When single Au atom on freestanding pristine monolayer 1H-NbS2 (adatom at its adsorption site, supercell with 48 sheet atoms) is calculated with rev-vdW-DF2, the electron work function at the surface on the atom's side is 5.84 eV.